At the PBEsol+D3 level, Cs<sub>2</sub>SiF<sub>6</sub> in Fm-3m shows a formation energy of -3.40 eV/atom. When it is measured, the formation enthalpy is -2801 kJ/mol (298 K).

At the DFT-LDA level, ordered Al<sub>0.25</sub>In<sub>0.75</sub>N in Pmm2 shows a formation energy of -0.08 eV/atom.

At the MACE-MPA-0 (machine-learned potential) level, MnGaSe2Cl in P2/m (remark: not the ground state) shows a formation energy of -0.48 eV/atom.

According to GGA-PBE, Er<sub>4</sub>CoSi<sub>12</sub> in Im-3m has a formation energy of -0.28 eV/atom.

At the r²SCAN+D3(BJ) level, Sr<sub>2</sub>ZnMoO<sub>6</sub> in I4/m shows a formation energy of -2.63 eV/atom.

According to GGA-PBEsol, Y3Sc2InN6 in Cm has a formation energy of -1.57 eV/atom.

According to optB88-vdW, Mo<sub>3</sub>TiN<sub>4</sub> in R-3m (remark: doubtful: it includes the strain energy of another functional's geometry) has a formation energy of -0.73 eV/atom.

According to GGA-PBEsol, Cs<sub>2</sub>SnF<sub>6</sub> in Fm-3m has a formation energy of -2.77 eV/atom.

At the r²SCAN+D3(BJ)-ATM level, InGa3N3As in Amm2 shows a formation energy of -0.31 eV/atom.

According to SCAN, a two-dimensional structure of InGe<sub>2</sub>SbS<sub>5</sub> (remark: doubtful: it includes the strain energy of another functional's geometry) has a formation energy of -0.35 eV/atom.

At the PBE+D3(BJ) level, ordered MoS<sub>1.5</sub>Te<sub>0.5</sub> in P-3m1 (ordered P3m1 structure with 5% unlike-atom pairs) shows a formation energy of -0.77 eV/atom.

According to PBE+D3(BJ), CdSnO<sub>3</sub> in R32 has a formation energy of -1.44 eV/atom.

At the GGA-PBE level, Fe<sub>4</sub>Co<sub>3</sub>Pt in P4/mmm (remark: doubtful: it includes the strain energy of another functional's geometry) shows a formation energy of -0.07 eV/atom.

At the DFT-LDA level, Na<sub>2</sub>Cd<sub>2</sub>CTe in Pmm2 (remark: doubtful: it includes the strain energy of another functional's geometry) shows a formation energy of 0.27 eV/atom.

According to r2SCAN meta-GGA, NbNiSi<sub>4</sub> in R-3m (remark: doubtful: it includes the strain energy of another functional's geometry) has a formation energy of -0.26 eV/atom.

According to DFT-LDA, KLaSn<sub>2</sub>O<sub>6</sub> in P4/mmm has a formation energy of -2.52 eV/atom.